DFT results

GeO2 (space group Pa-3) by HSE06 -> heat of formation -1.45 eV atom⁻¹; vs measured: GeO2 (phase not stated): formation enthalpy -580 kJ/mol (298 K)
Ni23OsSi8 (space group P4/mmm) by r2SCAN -> density ρ 8.66 g/cm3, E_hull (compound itself excluded from the hull) 35 meV atom⁻¹, E_coh 5.16 eV atom⁻¹, N(E_F) 0.55 per eV per atom
strontium ruthenium oxide (Sr3Ru4O12) (space group I4/mmm) by r2SCAN -> density ρ 6.07 g/cm3, E_hull (compound itself excluded from the hull) 57 meV atom⁻¹, E_coh 5.21 eV atom⁻¹, N(E_F) 0.15 per eV per atom
K2Nb6P3S6 (space group P6_3/mcm) by r2SCAN -> heat of formation -1.32 eV atom⁻¹
titanium cobalt tin antimonide (Ti2Co2SnSb) (space group P-4m2) by r2SCAN -> bulk modulus 138 GPa
magnesium zinc oxide (Mg4ZnO5) (space group Cmmm) by HSE06 -> calculated min. direct gap 5.55 eV
Mg2ScSbN4 (space group C2/c) by r²SCAN+rVV10 -> density ρ 5.22 g/cm3, E_hull (compound itself excluded from the hull) 28 meV atom⁻¹, E_coh 4.72 eV atom⁻¹
SiSeS (space group P2_1/c) by vdW-DF3-opt2 -> density ρ 3.14 g/cm3, E_hull (compound itself excluded from the hull) 8 meV atom⁻¹; vs measured: SiSeS (phase not stated): density 2.63 g/cm³ (orthorhombic, shock-synthesised)
Cd6GeTe8 (space group Imm2) by HSE06 -> calculated energy band gap 0.22 eV
LiMg2AlTeSe3 (space group R-3m) by HSE06 -> calculated energy band gap 1.66 eV
CaC3H3Br2 (space group P-3) by an optimally tuned hybrid with spin-orbit coupling -> calculated energy band gap 4.65 eV
calcium magnesium sulfide (CaMgS2) (space group I4_1/amd) by r2SCAN -> magnetic moment 0.00 Bohr magnetons per atom
copper zinc scandium sulfide (CuZn2ScS4) (space group I-42m), (102) face, slab: large by the study of adsorption in HSE06+D4 (starting from r²SCAN's structures) -> HSE06-D4 adsorption energy of CO -0.66 eV
SrNb3F9 (space group P-1) by DD-r²SCANH with spin-orbit coupling -> calculated energy band gap 3.28 eV
HfGeSi (space group Cmcm), (001) face by r2SCAN -> workfunction 4.37 eV
lithium tantalum oxide (Li3TaO4) (space group I-43m) by G0W0 from r²SCAN (with r²SCAN's spin-orbit coupling added) -> calculated minimum direct band gap (G0W0+SOC) 7.13 eV, calculated difference between the direct and fundamental band gaps (G0W0+SOC) 0.00 eV
CrSi2 (space group I4/mmm), (101) surface, no spin by r2SCAN -> workfunction 5.01 eV; vs measured: CrSi2 (P6222): work function 3.78 eV
Ni4As3P2 (space group P-6m2), (10-13) surface, no spin by r2SCAN -> surface energy per unit area 0.91 J/m^2
TlIn3Ge4O14 (space group R-3m) by r2SCAN -> heat of formation -1.72 eV atom⁻¹
La-Pd compound La7Pd3 (space group P6_3mc) by BEEF-vdW -> heat of formation -0.51 eV atom⁻¹
Li6Rh4Pt8Ge3Si3 (space group P-3m1) by r²SCAN+rVV10 -> volume per atom 15.0 Å^3/atom
BiAsO5 (space group Cc) by r²SCAN+rVV10 -> volume per atom 12.2 Å^3/atom
sodium vanadium oxide (Na3VO4) (space group Imma) by r2SCAN -> volume per atom 15.2 Å^3/atom
Pd-Cu-Ag-Au compound Pd2Cu10AgAu11 (space group P-4m2) by r2SCAN -> heat of formation -0.09 eV atom⁻¹
NaLi2NbSi4O12 (space group P2/c) by r2SCAN -> bulk modulus 79 GPa
PtGe2Te2I2Cl2 (space group P-3m1) by rev-vdW-DF2 -> magnetic moment 0.00 Bohr magnetons per atom
Ti2Nb4N3Cl5F (space group P-1) by r²SCAN+D4 -> bulk modulus 46 GPa
CaSi2B2O8 (space group P-1) by a fit to the RPA's screening (on r²SCAN's bands) -> reciprocal screening length 1.55 Å⁻¹
Ca2(O2)(OH)2 (space group R-3m), (0001) face by r2SCAN -> VBM depth below vacuum 3.83 eV
CaBe2Ge2-type SmNi2As2 by r2SCAN -> density ρ 8.56 g/cm3, E_hull (compound itself excluded from the hull) 4 meV atom⁻¹, N(E_F) 0.33 per eV per atom
Ra2ZnTeO6 (space group P-3m1) by r2SCAN -> bulk modulus 116 GPa
Zn2GeTe4 (space group I-4), (112) face by r2SCAN (remark: may be polar) -> surface energy per unit area 0.43 J/m^2